InGaZnO4 in the amorphous state, O atom (bonded to 2 In and 2 Ga; 3.44 Å from the defect) at an O vacancy holding one H (charge -1; as H on metal; the missing O was bonded to 3 In and 1 Zn; nearest metals Zn at 1.7 Å, In at 2.0 Å, In at 2.3 Å, In at 2.3 Å and Zn at 3.0 Å) / LAK on r2SCAN geometries (remark: such values missed their lab check; a learned potential made the glass; it may ionize in a larger cell; metals trap two of the electrons, and in HSE06 such forms are almost never as stable as charge +1) / quadrupole coupling C_Q of ¹⁷O: 2.22 MHz